r²SCAN+rVV10 run on HfO2 in the tetragonal P42/nmc structure with Sc replacing 12.5% of the cations, charge-balanced by vacancies on 3.12% of the O sites, on a (001) polar-phase template at -2% epitaxial strain, in its own energetically favored orientation, one Hf28Sc4O62 quasirandom configuration (remark: the tetragonal cell is distorted, and is tetragonal only on average) finished: average Z*_Born(Sc) = 3.90 e, average Z*_Born(Hf) = 5.22 e, average Z*_Born(O) = -2.61 e
r²SCAN-D4//ωB97X-D3(BJ) run on removal of one chlorine atom from an isolated RhCl3 molecule to leave RhCl2 (remark: not checked against measurements; a ground state's spin is unsure) finished: bond dissociation energy D_0 = 2.32 eV